Calculated properties

ZnAs2 in I4122, neutral As interstitial, 24-atom cell, As-rich by HSE06 (remark: doubtful: it includes the strain energy of another functional's geometry) → formation energy 2.47 eV